* In4Al2NAs5 (Pm, No. 6): hybrid DFT (HSE06) formation energy per atom -0.28 eV/atom
* BaPd2Ag4 (I4/mmm, No. 139): hybrid DFT (HSE06) formation energy per atom -0.24 eV/atom